the gas-phase reaction SiMe3(NEtMe) → SiMe2(NEtMe) + Me was studied in a collision-limit estimate on ωB97M(2)//PBE0-D3(BJ) (remark: not checked against measurements), where its log10 of an upper bound on the high-pressure rate constant in s⁻¹ (200 °C) equals -23.7, its log10 of an upper bound on the high-pressure rate constant in s⁻¹ (300 °C) equals -16.3 and its log10 of an upper bound on the high-pressure rate constant in s⁻¹ (400 °C) equals -11.2.
heavily doped Ge (Fd-3m) with N substituting for 1.56% of the host atoms (6.8×10²⁰ cm⁻³) (periodic impurity array (q = 0), undoped r2SCAN latt. params., site sym. -43m) was studied in r2SCAN (remark: not checked against measurements), where its mean nearest-neighbor distance of N equals 2.147 Å, its displacement of N from the lattice site equals 0.00 Å and its mean nearest-neighbor distance of the replaced atom in the undoped host equals 2.458 Å.
Within ωB97M-V//ωB97X-D3(BJ), the gas-phase dissociative ionization e⁻ + IrMe(CO)3 → Ir(CO)3⁺ + CH3 + 2 e⁻ (remark: not checked against measurements) is found to have a thermochemical threshold energy at 0 K of 10.40 eV.
Within optB88-vdW//r²SCAN+rVV10, the reaction Ru(tmm)(CO)3 → C7H5O3Ru* + H* (by C-H scission; Ru(tmm)(CO)3 = tricarbonyl(trimethylenemethane)ruthenium) at a full inhibitor layer of ethanol (bound by EtOH → C2H5O* + ½ H2; 6.7 per nm²) on bare W(110) surface (1.48 nm² supercell) (remark: not checked against measurements; the inhibitors move aside, over an unknown barrier) is found to have a reaction energy (from the separated reactants to the adsorbed products) of 1.65 eV.
the reaction Ti(N(CH3)2)2Cl2* → Ti(N(CH3)2)2Cl* + Cl* on Al-terminated γ-TiAl(110) was studied in optB88-vdW//rev-vdW-DF2 (remark: this method puts whole depositions too far uphill), where its reaction energy (each species adsorbed separately) equals 0.26 eV.
The O_C–V_C complex in 4H-silicon carbide [#186] (4H polytype, charge -1, spin 1/2, on the hexagonal site of C and the quasi-cubic site of C, about Cs symmetry, nucleus: Si with 3 C at 1.89 to 1.94 Å and 1 Si at 2.30 Å, 2.3 Å from the atom with the most spin) was studied in DD-PBE0 on HSE06 geometries (remark: the isotropic part lacks core polarization), where its isotropic ²⁹Si hyperfine coupling a equals 21.2 MHz and its axial ²⁹Si hyperfine coupling b (A∥ = a + 2b) equals 1.49 MHz.
the aqueous conversion of [Hf(C2H5NO2)(OH)4(H2O)] (distorted octahedral, singlet, ligand bound by 1 carboxyl O, protonated at amine N) to [Hf(C2H4NO2)(OH)3(H2O)] (octahedral, singlet, ligand bound by 1 amine N and 1 carboxyl O) (balanced by liquid water; ligand, in any protonation state: glycinate) was studied in PBE0-D3(BJ)/SMD//B3LYP-D4 with no outer waters (remark: not checked against measurements), where its standard Gibbs energy change at 25 °C equals -19.0 kJ/mol.
Within r²SCAN+rVV10, dicarbonyl(methylcyclopentadienyl)(nitrosyl)molybdenum adsorbed on a full inhibitor layer of acetylacetone (enol) (bound by Hacac + NH2* → C5H7O2* + NH3; 3.4 per nm²) on a-Si3N4 slab terminated by NH2 (4.3 nm⁻²) and NH (4.3 nm⁻²) (1.16 nm² supercell) (remark: one patch of a glass that a learned potential made; the slab has a lower form) is found to have a shortest distance from the molecule's H to an inhibitor's O of 2.36 Å, a height of the precursor's Mo above the undisturbed layer's top heavy atom of 2.2 Å and a net Bader charge of the adsorbed molecule of -0.01 e.
Within r²SCAN+rVV10//rev-vdW-DF2, the reaction Ti(C6H6)2(g) + 3 Al(CH3)3(g) → Al3Ti(s) + 7/2 C6H6(g) + 9 H2(g) (remark: this method missed its lab check, putting depositions too far uphill) is found to have an electronic reaction energy of 2.83 eV, a reaction free energy with each gas at 1 bar (200 °C) of -2.02 eV, a reaction free energy with each gas at 1 bar (300 °C) of -2.76 eV and a reaction free energy with each gas at 1 bar (400 °C) of -3.52 eV.
SiCl3N(CH3)2/MoSi2(110) (tetragonal phase, Mo/Si-terminated) was studied in RPBE//rev-vdW-DF2 (remark: the same calculation in rev-vdW-DF2 missed its lab check), where its adsorption energy (negative if bound) equals 0.16 eV and its formation energy (against CH4(g), NH3(g), SiH4(g), HCl(g) and H2(g)) equals -0.03 eV.
Within unimolecular rate theory on r²SCAN-D4//PBE0-D3(BJ), gaseous cyclo[C(CH3)CH2CH2CHCHCH] (10 Pa in 100 Pa of N2) (remark: the same calculation in ωB97M-V missed its lab check on main-group rates; faster routes may be missing) is found to have a log10 of an upper bound on the total one-step unimolecular decomposition rate in s⁻¹ (100 °C) of -23.1, a log10 of an upper bound on the total one-step unimolecular decomposition rate in s⁻¹ (200 °C) of -14.7, a log10 of an upper bound on the total one-step unimolecular decomposition rate in s⁻¹ (300 °C) of -9.2, a log10 of an upper bound on the total one-step unimolecular decomposition rate in s⁻¹ (400 °C) of -5.3 and a temperature at which an upper bound on the total one-step unimolecular decomposition rate reaches 0.01 s⁻¹ of 515 °C.
The reaction [C5H9O2]* + Ru(EtCp)2 → EtCp* + [C5H9O2]Ru(EtCp) (Ru(EtCp)2 = bis(ethylcyclopentadienyl)ruthenium) at a full inhibitor layer of pivalic acid (bound by tBuCOOH + OH* → C5H9O2* + H2O; 0.7 per nm²) on methylated amorphous SiO2 with 2.8 × 10¹⁴ Si-CH3/cm² and 1.4 × 10¹⁴ OH/cm² (SiOCH model) (1.45 nm² supercell) was studied in rev-vdW-DF2//r²SCAN+rVV10 (remark: not checked against measurements; a higher saddle may lie on the way; from a constrained structure, not a true saddle; one patch of a glass that a learned potential made; the slab may have a lower form), where its transition-state energy (relative to the separated reactants) equals 3.54 eV and its activation barrier (from the adsorbed state) equals 4.22 eV.
aqueous [Mg(NH2OH)(OH)(H2O)4]⁺ (octahedral, singlet, ligand bound by 1 amine N, protonated at O on N; ligand, in any protonation state: hydroxylamine) was studied in ωB97M-V/SMD//B3LYP-D4 with no outer waters, where its HOMO energy equals -9.957 eV, its LUMO energy (may be a diffuse state) equals 0.489 eV, its continuum solvation energy equals -345.8 kJ/mol and its dipole moment (about the center of mass) equals 11.31 D.
An O atom (bonded to 3 Ga; to 4 Ga without the defect; 2.34 Å from the defect) at an O vacancy holding one H (charge +1; as H on metal; the missing O was bonded to 2 Ga and 2 Zn; nearest metals Ga at 1.9 Å, Zn at 2.0 Å, Zn at 2.3 Å, Ga at 2.4 Å and Ga at 3.2 Å) in amorphous Ga-Zn mixed oxide with a molar Ga-to-Zn ratio of 5:1 was studied in LAK on r²SCAN geometries (remark: such values missed their lab check; a learned potential made the glass), where its quadrupole coupling C_Q of ¹⁷O equals 5.26 MHz.
Within ωB97M-V/SMD//B3LYP-D4, the second transition state in the aqueous cleavage of the Si-N bond of Si(OPO(OH)2)(OH)2-NHSiH3 (a cluster model of nitride in phosphoric acid) by HF2⁻ (3 further explicit waters, etchant at 1 mol/L, associative path; at this point: 3 H transfers) is found to have a Si-N Wiberg bond order (bond to the leaving group) of 0.62, an intrinsic atomic orbital charge on the central Si of 1.87 e and an intrinsic atomic orbital charge on the leaving N of -1.11 e.
Within HSE06, F on O's site in hexagonal La2O3 [P-3m1] (charge 0, spin 1/2, on the O site with 6 La at a mean 2.73 Å, about C3v symmetry, nucleus: La with 6 O at 2.33 to 2.79 Å and 1 F at 2.79 Å, 3.73 Å from the atom with the most spin, mean of 3 alike) (remark: hardly checked against measurements for such a metal; this charge is never the stable one; the defect's images may have set the spin's place; the orbital term is left out, and may be large; the isotropic part lacks core polarization) is found to have an isotropic ¹³⁹La hyperfine coupling a of -13.3 MHz and an axial ¹³⁹La hyperfine coupling b (A∥ = a + 2b) of 2.69 MHz.